{"formula": "rhombohedral Y4InN5", "sg": "R-3m", "xc": "PBEsol0", "calculated band gap [eV]": 2.26}
{"formula": "tetragonal Ge2PbSiN4", "sg": "I-4", "xc": "r2SCAN+SOC", "remark": "doubtful: the gap is so narrow that the bands may be crossed or inverted", "calculated smallest direct gap [eV]": 0.606}
{"formula": "monoclinic WMo3Te8", "sg": "Pm", "case": "at a pressure of 8 GPa", "xc": "LDA", "density of states within about 0.4 eV of the Fermi level [states/eV per atom]": 0.340}
{"formula": "orthorhombic Ti4CN3", "sg": "Cmmm", "case": "ε_biax = +1% in the (100) plane", "xc": "PBEsol", "volume [Å³ per atom]": 9.6}
{"formula": "rhombohedral InGa2Al2P5", "sg": "R3m", "xc": "PBE", "mean electron effective mass [electron masses]": 0.12}
{"formula": "NbSe2", "case": "sheet", "xc": "PBE", "density of states within about 0.2 eV of the Fermi level [states/eV per atom]": 0.909}
{"formula": "trigonal InBN2", "sg": "P3m1", "xc": "PBEsol", "hole mass (harmonic mean over directions) [m_e]": 0.375}
{"formula": "rhombohedral Ga3Al2P5", "sg": "R3m", "xc": "PBE", "lattice constant a [Å]": 3.894, "lattice constant c [Å]": 47.68, "density [g/cm³]": 3.326, "mean distance to the nearest neighbour [Å]": 2.382}